1. K6ZnS4 (P63mc), +1.5% uniaxial strain along [11-20]: r2SCAN electron effective mass 0.41 m_e
2. Ba2ZrSnO6 (Fm-3m), on the lattice of Ba2TiSnO6: WC (remark: doubtful) electron effective mass 1.03 m_e
3. SbTeI (P2$_{1}$/c): GLLB-SC electron effective mass 0.24 m_e
4. ordered Sc$_{0.5}$In$_{0.5}$N (Cm), -1.2% uniaxial strain parallel to [100]: PBE (remark: doubtful) electron effective mass 0.36 m_e
5. Ga3AlN4 (Pm): PBE electron effective mass 0.20 m_e
6. Pb4ZnS2Te3 (Cm): SCAN (remark: doubtful) electron effective mass 0.30 m_e
7. LuBiAl$_{2}$O$_{6}$ (R3), +1.2% (0001) biaxial strain: PBEsol electron effective mass 0.43 m_e
8. LiBiZr$_{2}$Se$_{6}$ (Pmm2), at p = 2 GPa: PBEsol (remark: doubtful: the gap is so narrow that the bands may be inverted) electron effective mass 0.42 m_e
9. GaAlO$_{3}$ (Cm): PBEsol electron effective mass 0.31 m_e
10. PbFCl-type BaFBr: PW91 electron effective mass 0.54 m_e
11. Ga$_{5}$AlP$_{5}$As (Cm), at p = 1.5 GPa: PBE (remark: doubtful) electron effective mass 0.24 m_e
12. ScPb$_{2}$TaO$_{6}$ (Pmm2): PBEsol electron effective mass 0.33 m_e
13. beta-quartz GeO$_{2}$ (P6$_{2}$22), at p = 4 GPa: PBE electron effective mass 0.40 m_e
14. Li$_{2}$Sr$_{6}$SbAsO$_{12}$ (R-3), +1.6% (11-20) biaxial strain: PBEsol electron effective mass 0.43 m_e
15. GaVC2 (P63mc): PBEsol electron effective mass 0.63 m_e
16. As2Se3 (C2/m): PBE+D3(BJ) electron effective mass 0.21 m_e [experiment: As2Se3 (phase not stated): electron mass = 0.36 m_e]
17. KCr3O8 (C2/m), +1% uniaxial strain along [001]: PBE electron effective mass 1.12 m_e
18. BaTiO3 (Amm2): SCAN electron effective mass 0.75 m_e [experiment: BaTiO3 (P4mm): electron mass = 6.5 m_e]
19. chalcopyrite MgSiP2 (I-42d): GLLB-SC electron effective mass 0.37 m_e
20. ordered In$_{0.5}$Ga$_{0.25}$Al$_{0.25}$N (P3m1), +0.8% (0001) biaxial strain: PBEsol electron effective mass 0.09 m_e
21. Zr$_{3}$Si$_{3}$N$_{8}$ (R3): PBE electron effective mass 0.96 m_e
22. GaAlSe$_{3}$ (C2/m): rev-vdW-DF2 (remark: doubtful: the gap is so narrow that the bands may be inverted) electron effective mass 0.07 m_e
23. LaScO3 (P21/m), on the lattice of LaYO3: PW91 electron effective mass 2.11 m_e
24. In2GaBAs4 (I-4): AM05 electron effective mass 0.04 m_e